Computed values

We ran r2SCAN+D3(BJ)-ATM on a substitutional Ga impurity at the Ge site in natisite-type Na2TiGeO5 (1 in 4) and found that its total spin moment per cell is 1 μ_B and its largest local magnetic moment (spin contribution) is 0.113 μ_B.
We ran Stillinger-Weber (force field) on monoclinic Cd8 S6 Se1 Te1 (Pm, no. 6) and found that its S-wave velocity of the polycrystalline material is 2.645 km/s and its Debye temperature from elastic wave velocities is 294.0 K.
We ran HSE06 hybrid DFT on a (11-20)-oriented surface of rhombohedral Co4 Ga3 Mg1 (R-3m, no. 166) (10.1 Å film) and found that its vacuum work function is 4.37 eV.
When the (11-20) surface of Ti2NbAl3 (P-3m1) (4.5 Å film) is calculated with r2SCAN meta-GGA, the vacuum work function is 4.11 eV.
We ran HSE06 hybrid DFT on a substitutional Ge impurity at the P site in triclinic H1 Mg1 Na3 O8 P2 (P-1, no. 2) (1 in 6) and found that its substitution energy E_sub is 5.88 eV.
When tetragonal As1 Ni1 Zn1 (P4/nmm, no. 129) is calculated with DFT (PBEsol), the bulk elastic modulus is 120 GPa.
We ran DFT (PBEsol) on a (100)-oriented surface of orthorhombic Al1 Cu1 Zn2 (Pmmn, no. 59) (4.3 Å film) and found that its DOS near E_F (about ±0.2 eV) is 0.371 states/eV per atom.
When Cu substituting for Pd in Cs2PbPdCl6 (Fm-3m) (1 in 4) is calculated with r2SCAN meta-GGA (remark: doubtful), the substitution energy E_sub is -1.31 eV.
We ran BEEF-vdW on a (001)-oriented surface of monoclinic Ba2 Li3 N4 Ta1 (C2/c, no. 15) (4.8 Å film) and found that its calculated lowest direct band-gap energy E_dir is 0.970 eV.
We ran HSE06 hybrid DFT on trigonal Cd2 Cs1 K1 P2 (P-3m1, no. 164) and found that its mean atomic volume is 30.6 Å^3/atom.
When the (110) surface of Sc5Bi4Se (I4/mmm) (11.7 Å film) is calculated with r2SCAN+SOC, the vacuum work function is 3.85 eV.
When a (001)-oriented surface of orthorhombic Cr1 W1 (Imma, no. 74) (4.3 Å film) is calculated with BLYP (remark: doubtful: it includes the strain energy of another functional's geometry), the γ_surf is 2.41 J/m².